Simulation summary

[r2SCAN+SOC] D022 vanadium trialuminide, Pd substituting for vanadium (Pd_V), on 1 of 9 sublattice sites: DOS within ~0.4 eV of EF = 0.247 states/eV per atom
[DFT-LDA] C2GeSi4 [Cm], neutral Si vacancy (V_Si) (site 4 of 8), supercell size: 42 atoms: DOS within ~0.4 eV of EF = 0.171 states/eV per atom
[r2SCAN meta-GGA] Ba3InO [Pm-3m]: DOS within ~0.4 eV of EF = 0.755 states/eV per atom
[EV93] Ga6Ti [P6_3/mmc], Nb substituting for Ti (Nb_Ti), on 1 of 6 sublattice sites: DOS within ~0.4 eV of EF = 0.400 states/eV per atom
[DFT (PBEsol)] AlO6Sc2V [R3], Zr substituting for vanadium (Zr_V), on 1 of 4 sublattice sites: DOS within ~0.4 eV of EF = 0.280 states/eV per atom, spin polarization ratio near the Fermi energy = 99.99 %, M_tot per cell = 7 μB, largest single-site spin moment (m_max) = 1.675 μB
[r2SCAN meta-GGA] La2Au2Cu3Pt [Cm]: DOS within ~0.4 eV of EF = 0.420 states/eV per atom, mixing enthalpy with respect to Cmcm LaAuCu2 and Cmcm LaAuPt2 = -63.98 meV atom⁻¹
[HSE06 hybrid DFT] Pd4Sb3SnSr2 [P-4m2], neutral Pd vacancy (V_Pd) (site 1 of 3), supercell size: 30 atoms: DOS within ~0.4 eV of EF = 0.411 states/eV per atom
[AM05] titanium trialuminide [I4/mmm]: DOS within ~0.4 eV of EF = 0.382 states/eV per atom
[DFT (PBEsol)] Fe12GaSn [P2/m]: DOS within ~0.4 eV of EF = 0.876 states/eV per atom, spin polarization ratio near the Fermi energy = -1.71 %, largest single-site spin moment (m_max) = 2.379 μB, mixing enthalpy with respect to R-3m Fe6Ga and R-3m Fe6Sn = 2.858 meV atom⁻¹
[r2SCAN meta-GGA] C6NbTa4V [P-3m1]: DOS within ~0.4 eV of EF = 0.352 states/eV per atom
[DFT (PBEsol)] GaIn6Sb7 [C2/m], Sn substituting for In (Sn_In) (site 1 of 3), on 1 of 18 sublattice sites: DOS within ~0.4 eV of EF = 0.575 states/eV per atom
[DFT (PBEsol)] C3Ta4V2 [P3m1], neutral interstitial O atom (O_i), supercell size: 36 atoms: DOS within ~0.4 eV of EF = 0.450 states/eV per atom
[DFT (PBEsol)] As2BaCu6 [P4/mmm]: DOS within ~0.4 eV of EF = 0.302 states/eV per atom
[DFT-LDA] Co2Ta [Fd-3m]: DOS within ~0.4 eV of EF = 1.430 states/eV per atom, largest single-site spin moment (m_max) = 0.005 μB
[HSE06 hybrid DFT] La5SnZn2 [I4/mcm]: DOS within ~0.4 eV of EF = 0.913 states/eV per atom
[SOGGA] Ir3NiB3 [R-3], neutral Ni-on-Ir antisite, 28-atom cell: DOS within ~0.4 eV of EF = 0.376 states/eV per atom